DFT results

- La4SnSe2S [Imma]: r²SCAN+rVV10 5d-projected local density of states at the Fermi level per eV per lanthanum atom 0.56, 4f-projected local density of states at the Fermi level per eV per lanthanum atom 0.12, 5s-projected local density of states at the Fermi level per eV per tin atom 0.001, 5p-projected local density of states at the Fermi level per eV per tin atom 0.18, 4p-projected local density of states at the Fermi level per eV per selenium atom 0.058, 3p-projected local density of states at the Fermi level per eV per sulfur atom 0.040
- Rh₂NiCaB [P4/mmm]: DFT-r2SCAN 3d-projected local density of states at the Fermi level per eV per calcium atom 0.091, 3d-projected local density of states at the Fermi level per eV per nickel atom 0.94, 4d-projected local density of states at the Fermi level per eV per rhodium atom 0.64, 2p-projected local density of states at the Fermi level per eV per boron atom 0.056